{"compound": "Ag3AuAl4S2Te6", "space_group": "P1", "method": "EV93", "electron effective mass [m_e]": 0.17}
{"compound": "SnSi5N8", "space_group": "F-43m", "method": "DFT (r2SCAN)", "electron effective mass [m_e]": 0.46}
{"compound": "BaSrTi2O6", "space_group": "P4mm", "method": "DFT (r2SCAN)", "electron effective mass [m_e]": 0.64}
{"compound": "ZrBi3Ag2NaS8", "space_group": "C2/m, #12", "method": "DFT-PBEsol", "remark": "doubtful", "electron effective mass [m_e]": 0.25}
{"compound": "Sn2GeSiO8", "space_group": "C2, #5", "method": "DFT (r2SCAN)", "electron effective mass [m_e]": 0.47}
{"compound": "Ga2Mg2S2Se3", "space_group": "P-3m1, #164", "method": "r²SCAN+D3(BJ)", "electron effective mass [m_e]": 0.17}
{"compound": "SrPbBaBN3", "space_group": "I4/mmm", "method": "DFT (r2SCAN)", "electron effective mass [m_e]": 0.30}
{"compound": "Ga2RaBr6", "space_group": "R3, #146", "system": "freestanding sheet, 4 ML", "method": "r²SCAN+D3(BJ)", "electron effective mass [m_e]": 1.04}